Simulation summary

A slab cut parallel to the (10$\bar{1}$1) plane of Au$_{4}$InGa$_{2}$ (≈11-Å-thick layer, indices in the ordered crystal's lattice basis) was studied in N12, where its density of states within about 0.2 eV of the Fermi level equals 0.337 states/eV per atom.

NdPtIn in P-62m was studied in HSE06, where its density of states within about 0.2 eV of the Fermi level equals 0.524 states/eV per atom, its spin polarisation near the Fermi level equals -13.86 % and its largest spin moment on one atom equals 3.102 μB.

Within BEEF-vdW, the CrMoCN (11$\bar{2}$0) surface in #156 (slab thickness = 7.0 Å) is found to have a density of states within about 0.2 eV of the Fermi level of 0.655 states/eV per atom.

Within HISS, the Rh$_{2}$CoSe$_{6}$ (1 1 0) surface in #12 (slab thickness = 14.3 Å) is found to have a density of states within about 0.2 eV of the Fermi level of 0.195 states/eV per atom.

The (110) surface of Ti2GaGe3 in Amm2 (7.7 Å film) was studied in r2SCAN+SOC, where its density of states within about 0.2 eV of the Fermi level equals 0.493 states/eV per atom.

the YbGa$_{2}$Al$_{2}$ (1 0 0) surface in #139 (slab thickness = 8.3 Å) was studied in r2SCAN+SOC, where its density of states within about 0.2 eV of the Fermi level equals 2.576 states/eV per atom.

the Fe$_{2}$Ni$_{3}$Cu (1 1 0) surface in #123 (slab thickness = 7.0 Å) was studied in HSE06 (remark: doubtful: the run may have ended in a false, metastable or unconverged electronic or spin state), where its density of states within about 0.2 eV of the Fermi level equals 0.238 states/eV per atom, its spin polarisation near the Fermi level equals 0.60 % and its largest spin moment on one atom equals 3.395 μB.

Rh$_{3}$Cu in #187 was studied in HSE06, where its density of states within about 0.2 eV of the Fermi level equals 0.923 states/eV per atom and its mean Fermi velocity equals 4.623 10⁵ m/s.

Ca$_{2}$Sn$_{2}$AsP in #99 was studied in WC, where its density of states within about 0.2 eV of the Fermi level equals 0.232 states/eV per atom.

Within PBEsol, the IrRh$_{3}$ (1 0 0) surface in #139 (slab thickness = 3.8 Å) is found to have a density of states within about 0.2 eV of the Fermi level of 2.104 states/eV per atom.

Within r2SCAN+SOC, the La$_{2}$Pd$_{2}$SiAs (11$\bar{2}$0) surface in #187 (slab thickness = 4.3 Å) is found to have a density of states within about 0.2 eV of the Fermi level of 0.707 states/eV per atom.

Within PBEsol, the IrCo$_{5}$Ni (1 0 0) surface in #107 (slab thickness = 6.3 Å) is found to have a density of states within about 0.2 eV of the Fermi level of 1.235 states/eV per atom, a spin polarisation near the Fermi level of -49.05 % and a largest spin moment on one atom of 1.916 μB.

the PtAu$_{2}$ (10$\bar{1}$0) surface in #164 (slab thickness = 12.2 Å) was studied in r2SCAN, where its density of states within about 0.2 eV of the Fermi level equals 0.462 states/eV per atom.

Rh$_{5}$Cu in #123 was studied in HSEsol, where its density of states within about 0.2 eV of the Fermi level equals 0.887 states/eV per atom.

the RuRhCoAl$_{3}$ (11$\bar{2}$0) surface in #156 (slab thickness = 6.2 Å) was studied in HSE06, where its density of states within about 0.2 eV of the Fermi level equals 0.374 states/eV per atom.

the RhNi$_{4}$ (1 1 0) surface in #139 (slab thickness = 7.2 Å) was studied in HSE12s (remark: doubtful: the run may have ended in a false, metastable or unconverged electronic or spin state), where its density of states within about 0.2 eV of the Fermi level equals 0.160 states/eV per atom, its spin polarisation near the Fermi level equals 10.71 % and its largest spin moment on one atom equals 1.604 μB.

the La$_{2}$AlSi (0 1 0) surface in #26 (slab thickness = 6.1 Å) was studied in HSE06, where its density of states within about 0.2 eV of the Fermi level equals 0.981 states/eV per atom.

Within r2SCAN, the (11-20) surface of Nb4SnC2P in P-6m2 (6.5 Å film) is found to have a density of states within about 0.2 eV of the Fermi level of 0.544 states/eV per atom.

Within PBEsol, the SrAg$_{3}$Ga (1 0 0) surface in #107 (slab thickness = 7.0 Å) is found to have a density of states within about 0.2 eV of the Fermi level of 0.589 states/eV per atom.

A (10-10) film of Mn3Cu4Ge2 (about 12 Å thick (on the ordered crystal's own axes)) was studied in r2SCAN, where its density of states within about 0.2 eV of the Fermi level equals 0.413 states/eV per atom, its spin polarisation near the Fermi level equals -21.78 % and its largest spin moment on one atom equals 3.963 μB.

Within LDA, the CaNi$_{4}$Sn$_{6}$ (1 0 0) surface in #121 (slab thickness = 10.1 Å) is found to have a density of states within about 0.2 eV of the Fermi level of 0.590 states/eV per atom.

BaAg$_{2}$Ge$_{2}$ in #139 was studied in OFR2, where its density of states within about 0.2 eV of the Fermi level equals 0.367 states/eV per atom.

the Ti$_{4}$MoBi (1 1 0) surface in #12 (slab thickness = 12.9 Å) was studied in PBEsol, where its density of states within about 0.2 eV of the Fermi level equals 0.945 states/eV per atom.

Within r2SCAN+SOC, the MgSnP (10$\bar{1}$1) surface in #166 (slab thickness = 7.6 Å) is found to have a density of states within about 0.2 eV of the Fermi level of 0.427 states/eV per atom.